Computed values

We ran r2SCAN+rVV10 on Cu(111)/Li2SiO3(100) (remark: this method failed a lab check: a work of adhesion's change between two substrates) and found that its work of separation is 0.50 J/m², its work of adhesion (at most twice the metal's surface energy) is 0.50 J/m² and its contact angle is 137 degrees.

When ML h-BN supported on TaN(110) is calculated with r2SCAN+rVV10 with HSE06 band edges, the electron barrier is 2.013 eV and the hole barrier is 3.608 eV.

When an AlInAs2(100) [zincblende (110)]/Ag2SeO4(011) stack is calculated with r2SCAN+rVV10, the work of separation is 1.45 J/m², the shortest distance across is 1.81 Å and the interface dipole is 0.31 eV.

We ran r2SCAN with HSE06 band edges on AlN(000-1) contacted by Sc3RuC4 (remark: this method failed its lab check) and found that its electron barrier is 1.76 eV and its hole barrier is 3.84 eV.

We ran r2SCAN+rVV10 on a Na2Te(111)/hexagonal CdSe(0001)A stack and found that its work of separation is 0.54 J/m², its shortest distance across is 2.85 Å and its interface dipole is -1.82 eV.

When ZnO(0001) contacted by Ta is calculated with DFT (r2SCAN), the interface energy is -3.15 J/m².

When a Pt6Si5(001)/TiAlN2(001) [rock salt (100)] stack is calculated with r2SCAN+rVV10, the work of separation is 2.73 J/m², the shortest distance across is 2.44 Å and the contact potential is 3.47 eV.

When Al in place of Si at the interface of TiSi(101) on Si(001) (1.69×10¹⁴ per cm²) is calculated with DFT (r2SCAN) (remark: an idealized interface; this method failed its lab check), the electron barrier is 0.52 eV and the hole barrier is 0.26 eV.